AMSET without the carriers' screening of phonons (r2SCAN's bands fitted to HSE06's, with spin-orbit coupling) predicts that monoclinic AuSbTe in C2/c, No. 15 (temperature: 600, bands: hse06, carriers: electrons, doping: 19) has a share of polar phonons in the pure crystal's scattering of electrons at 600 K of 70 %, a rate at which polar phonons scatter electrons in the pure crystal at 600 K of 8.7 per ps, a conductivity with 10¹⁹ electrons per cm³ at 600 K by AMSET of 670 S/cm and a Seebeck coefficient with 10¹⁹ electrons per cm³ at 600 K by AMSET of -352 μV/K.
AMSET without the carriers' screening of phonons (r2SCAN's bands fitted to HSE06's, with spin-orbit coupling) predicts that orthorhombic potassium gallium antimonide (KGaSb4) in Pnma, No. 62 (temperature: 600, bands: hse06, carriers: electrons, doping: 19) has a share of polar phonons in the pure crystal's scattering of electrons at 600 K of 80 %, a rate at which polar phonons scatter electrons in the pure crystal at 600 K of 27.5 per ps, a conductivity with 10¹⁹ electrons per cm³ at 600 K by AMSET of 273 S/cm and a Seebeck coefficient with 10¹⁹ electrons per cm³ at 600 K by AMSET of -258 μV/K.
AMSET without the carriers' screening of phonons (r2SCAN's bands fitted to HSE06's, with spin-orbit coupling) predicts that KNaAl2Sb8 in Pmn21 (temperature: 600, bands: hse06, carriers: electrons, doping: 19) has a share of polar phonons in the pure crystal's scattering of electrons at 600 K of 79 %, a rate at which polar phonons scatter electrons in the pure crystal at 600 K of 54.9 per ps, a conductivity with 10¹⁹ electrons per cm³ at 600 K by AMSET of 110 S/cm and a Seebeck coefficient with 10¹⁹ electrons per cm³ at 600 K by AMSET of -337 μV/K.
AMSET without the carriers' screening of phonons (r2SCAN's bands fitted to HSE06's, with spin-orbit coupling) predicts that monoclinic Au2SbAsTe2 in Cc, No. 9 (temperature: 600, bands: hse06, carriers: electrons, doping: 19) has a share of polar phonons in the pure crystal's scattering of electrons at 600 K of 76 %, a rate at which polar phonons scatter electrons in the pure crystal at 600 K of 9.3 per ps, a conductivity with 10¹⁹ electrons per cm³ at 600 K by AMSET of 695 S/cm and a Seebeck coefficient with 10¹⁹ electrons per cm³ at 600 K by AMSET of -344 μV/K.
AMSET without the carriers' screening of phonons (r2SCAN's bands fitted to HSE06's, with spin-orbit coupling) gives Tl2InGaTe4 in P42/mcm a share of polar phonons in the pure crystal's scattering of electrons at 600 K of 97 %, a ratio of the best axis's peak power factor with electrons at 600 K by AMSET to the worst axis's at that doping of 1.7, a peak power factor with electrons at 600 K by AMSET along the best axis of 23.4 μW/(cm K²), a conductivity with 10¹⁹ electrons per cm³ at 600 K by AMSET of 31 S/cm and a mobility with 10¹⁹ electrons per cm³ at 600 K by AMSET of 19 cm²/(V s).
AMSET without the carriers' screening of phonons (r2SCAN's bands fitted to HSE06's, with spin-orbit coupling) predicts that Ag2Al2Te3S in C2 has a share of polar phonons in the pure crystal's scattering of electrons at 600 K of 94 %, a ratio of the best axis's peak power factor with electrons at 600 K by AMSET to the worst axis's at that doping of 1.1, a peak power factor with electrons at 600 K by AMSET along the best axis of 5.9 μW/(cm K²), a conductivity with 10¹⁹ electrons per cm³ at 600 K by AMSET of 151 S/cm and a mobility with 10¹⁹ electrons per cm³ at 600 K by AMSET of 94 cm²/(V s).
AMSET without the carriers' screening of phonons (r2SCAN's bands fitted to HSE06's, with spin-orbit coupling) gives monoclinic rubidium indium antimonide (RbInSb4) in C2, No. 5 (temperature: 600, bands: hse06, carriers: electrons, doping: 19) a share of polar phonons in the pure crystal's scattering of electrons at 600 K of 83 %, a rate at which polar phonons scatter electrons in the pure crystal at 600 K of 77.7 per ps, a conductivity with 10¹⁹ electrons per cm³ at 600 K by AMSET of 47 S/cm and a Seebeck coefficient with 10¹⁹ electrons per cm³ at 600 K by AMSET of -463 μV/K.
AMSET without the carriers' screening of phonons (r2SCAN's bands fitted to HSE06's, with spin-orbit coupling) predicts that orthorhombic NaAlSbAs3 in Pnma, No. 62 (temperature: 600, bands: hse06, carriers: electrons, doping: 19) has a share of polar phonons in the pure crystal's scattering of electrons at 600 K of 92 %, a rate at which polar phonons scatter electrons in the pure crystal at 600 K of 88.8 per ps, a conductivity with 10¹⁹ electrons per cm³ at 600 K by AMSET of 81 S/cm and a Seebeck coefficient with 10¹⁹ electrons per cm³ at 600 K by AMSET of -292 μV/K.
AMSET without the carriers' screening of phonons (r2SCAN's bands fitted to HSE06's, with spin-orbit coupling) gives In2Ga2SnTe4 in C2 (temperature: 600, bands: hse06, carriers: electrons, doping: 19) a share of polar phonons in the pure crystal's scattering of electrons at 600 K of 91 %, a rate at which polar phonons scatter electrons in the pure crystal at 600 K of 35.3 per ps, a conductivity with 10¹⁹ electrons per cm³ at 600 K by AMSET of 283 S/cm and a Seebeck coefficient with 10¹⁹ electrons per cm³ at 600 K by AMSET of -202 μV/K.
AMSET without the carriers' screening of phonons (r2SCAN's bands fitted to HSE06's, with spin-orbit coupling) predicts that monoclinic Sb2Se3 in P21/m, No. 11 (temperature: 600, bands: hse06, carriers: electrons, doping: 19) has a share of polar phonons in the pure crystal's scattering of electrons at 600 K of 93 %, a rate at which polar phonons scatter electrons in the pure crystal at 600 K of 108.6 per ps, a conductivity with 10¹⁹ electrons per cm³ at 600 K by AMSET of 98 S/cm and a Seebeck coefficient with 10¹⁹ electrons per cm³ at 600 K by AMSET of -265 μV/K.
AMSET without the carriers' screening of phonons (r2SCAN's bands fitted to HSE06's, with spin-orbit coupling) predicts that chalcopyrite MgSnSb2 (temperature: 600, bands: hse06, carriers: electrons, doping: 19) has a share of polar phonons in the pure crystal's scattering of electrons at 600 K of 84 %, a rate at which polar phonons scatter electrons in the pure crystal at 600 K of 18.1 per ps and a Seebeck coefficient with 10¹⁹ electrons per cm³ at 600 K by AMSET of -245 μV/K.